Calculated properties

CaPtH4(100) [Immm, #71], thickness t = 11.6 Å
functional: DFT-r2SCAN
E_vac − E_VBM: 5.41 eV

BaMoFeP2(100) [I-4m2, #119], thickness t = 5.8 Å
functional: DFT-PBEsol
computed band gap Eg: 0.00 eV

tin(II) sulfide [Cmc2_1, #36]
functional: OFR2
computed minimum direct band gap: 1.182 eV
observed: SnS (orthorhombic, Pnma): smallest direct gap 1.3 eV (approximate)

VMo3Ge5Si3 [Pm, #6], Ge-site Sb (Sb_Ge) (site 1 of 5), 1 out of 10
functional: HISS
density of states within about 0.4 eV of the Fermi energy: 0.152 states/eV per atom

Mo2Co3Pt4 [C2/m]
functional: DFT (LDA)
density of states within about 0.4 eV of the Fermi energy: 1.009 states/eV per atom
spin polarization around the Fermi energy: -29.11 %
maximum site-projected spin moment: 1.007 μB

indium monosulfide [R-3m, #166], 2D form, 1 monolayer
functional: rVV10
E_vac − E_VBM: 6.48 eV

RhPd5(110) [P4/mmm, #123], thickness t = 5.8 Å
functional: r2SCAN+D3(BJ)-ATM
workfunction: 5.05 eV

NiIn2 [Fm-3m, #225]
functional: DFT (LDA)
V/N: 18.4 Å^3/atom

Li3CeBi2 [P-3m1, #164]
functional: PBEsol+D3(BJ)
total magnetic moment per atom: 0.16 Bohr magnetons per atom

BaSrCu6O8 [Immm, #71]
functional: r2SCAN+D4
remark: doubtful: it includes the strain energy of another functional's geometry
alloy formation enthalpy from the Cmmm parent compounds BaCu3O4 and SrCu3O4: 2.693 meV atom⁻¹

LiLa2MoO6 [P21/c], neutral Mo vacancy, 40-atom cell, from the pure elements
functional: r2SCAN+D3(BJ)
remark: doubtful: it includes the strain energy of another functional's geometry
defect formation energy: 7.23 eV

MgMnRhPt, slab cut parallel to the (110) plane, ~9 Å thick, outermost Mg replaced by Cd
functional: DFT-HSE06
density of states within about 0.2 eV of the Fermi energy: 0.249 states/eV per atom
spin polarization around the Fermi energy: -31.52 %
maximum site-projected spin moment: 4.390 μB

arsenic(V) sulfide [C2/c, #15], S-site Se (SeS) (site 2 of 3), 1 out of 20
functional: r2SCAN+D3(BJ)-ATM
computed maximum bandgap in the neighbourhood of the Fermi energy: 1.495 eV
computed energy separation between the highest filled and lowest empty states: 1.495 eV
observed: undoped As2S5 (amorphous): optical gap 2.2 eV (optical absorption edge)

MoZnInF6(11-20) [P312, #149], thickness t = 11.0 Å
functional: HSE12s
EA: 2.94 eV

Sc4Se3STe2 [Cm, #8]
functional: TM
remark: doubtful
average electron effective mass: 0.47 m_e

HgBiAs, slab cut parallel to the (11-20) plane, ≈8-Å-thick layer
functional: DFT-PBEsol
a: 6.260 Å
unit-cell parameter b: 6.934 Å
average nearest-neighbor distance: 2.774 Å
thickness excluding van der Waals radii: 7.125 Å

Zr6IrTeSe [P-62c]
functional: PET-OMat-S (machine-learned potential)
V/N: 21.1 Å^3/atom

orthorhombic lanthanum tantalate, O-site C (CO) (site 1 of 4), 12.5% C doping
functional: DFT (LDA)
total magnetic moment per cell: 2 μB
maximum site-projected spin moment: 0.468 μB

2H-SiC [P63mc]
functional: DD-PBE0
computed maximum bandgap in the neighbourhood of the Fermi energy: 3.250 eV
computed energy separation between the highest filled and lowest empty states: 3.250 eV
observed: band gap 3.2 eV (2H)

Zr6Pb2O [P4/mnc, #128], neutral missing Pb atom (VPb), supercell size: 36 atoms
functional: DFT-r2SCAN
density of states within about 0.4 eV of the Fermi energy: 0.780 states/eV per atom

In2PSb [P3m1, #156], neutral Sb interstitial (Sb_i), supercell size: 36 atoms
functional: DFT-r2SCAN
largest host-atom relaxation distance: 2.359 Å

CoNiAgSb4 [C2/m, #12]
functional: DFT-PBEsol
crystallographic density Dx: 8.450 g/cm^3
average nearest-neighbor distance: 2.629 Å
a: 18.23 Å
unit-cell parameter b: 4.230 Å
c: 7.327 Å
angle between the a and c axes of the conventional cell: 97.65 °

TiMoAl4, slab cut parallel to the (001) plane, approximately 12 Å in thickness, {001}-oriented with respect to the parent tetragonal axes
functional: rev-vdW-DF2
density of states within about 0.2 eV of the Fermi energy: 0.625 states/eV per atom
maximum site-projected spin moment: 0.000 μB

HfTaNb2S8 [C2/m, #12], 2D form, 2 ML
functional: r2SCAN+D3(BJ)
cleaving energy: 0.46 J/m^2

Cs2SnCl4I2 [I4/mmm, #139]
functional: DFT-r2SCAN
formation energy from the elements: -1.58 eV atom⁻¹

SnZrS3(010) [Pnma, #62], thickness t = 3.7 Å
functional: DFT-PBEsol
specific surface energy: 0.40 J/m^2

Co8Li3ZnGe4 [I4/mmm, #139]
functional: HSEsol
remark: doubtful: it includes the strain energy of another functional's geometry
alloy formation enthalpy from the P4/mmm parent compounds Co2ZnGe and Co2LiGe: -36.84 meV atom⁻¹

Ag2HgGeSe3Te [Cm], Cd substituting for Ag, 1 in 8
functional: mBEEF
remark: doubtful: it includes the strain energy of another functional's geometry
ΔE_sub: -0.47 eV

Cd3Zn2S5 [Cm]
functional: DFT-r2SCAN
formation energy from the elements: -0.86 eV atom⁻¹

purple plague (AuAl2) [Fm-3m], Hf substituting for Au, 1 in 16
functional: DFT-r2SCAN
remark: doubtful
ΔE_sub: 3.26 eV

CoSn, slab cut parallel to the (10-10) plane, ~10 Å thick, outermost Sn replaced by Si
functional: DFT-PBEsol
total magnetic moment per atom: 0.12 Bohr magnetons per atom

LiScI4 [C2/m]
functional: TM
remark: doubtful: it includes the strain energy of another functional's geometry
formation energy from the elements: -1.49 eV atom⁻¹